First-principles data

Calculations on CaI2 (P-3m1) with vdW-DF-cx yield a net magnetic moment of 0.0 μB per atom.

With HSE06, we obtain for Ba2TiTeO6 (P4mm) a net magnetic moment of 0.0 μB per atom.